{"compound": "Y3Al3Cr2O12", "space_group": "Ia-3d", "method": "r²SCAN+U", "effective density of valence states at 300 K [per cm³]": 2e+20, "distance to the next valence band of its spin [eV]": 0.00, "distance to the valence top of the other spin [eV]": 1.39}